crystal & space group & case & functional & result \\
\hline
gadolinium disilicate & P-1, #2 & (001) face & DFT (r2SCAN) & electron affinity at the semilocal level 2.61 eV; depth of the valence band maximum below the vacuum level in semilocal DFT 6.99 eV \\
Ca2TiPt7P3 & I-4m2 & (001) surface & the study of adsorption in HSE06+D4 (starting from r2SCAN's structures) & ΔE$_{ads}$(CO) at the HSE06-D4 level -1.224 eV \\
Pd4Cu3Si & Fmmm & no spin & DFT (r2SCAN) & D$_{calc}$ 10.17 g/cm^3; cohesive energy E$_c$ 4.41 eV atom⁻¹; total density of states (TDOS) at E$_F$ 0.281 per eV per atom \\
iridium nickel silicide Ir$_2$NiSi & I4/mcm, #140 & - & DFT (r2SCAN) & D$_{calc}$ 15.10 g/cm^3; energy above the convex hull of competing phases 5 meV per atom; total density of states (TDOS) at E$_F$ 0.43 per eV per atom \\